Simulation summary

compound  system  method  remark  segregation energy from a substitutional site in bulk CoSi2 (negative if bound) (most stable site) [eV]
Mo substituting for Si at the coincidence interface of Si-terminated CoSi2(111) with Ru(0001)  one solute atom per 0.86 nm², matched at 7:13 surface cells, rotated by 5.2°, Ru strained by 2% and 2%  RPBE  not checked against measurements; an idealized interface, with no sites tried inside the Ru  0.02
Al substituting for Si at the Σ3 (112)[1-10] symmetric tilt grain boundary in fluorite CoSi2  one solute atom per 1.04 nm²  r2SCAN  not checked against measurements  -0.58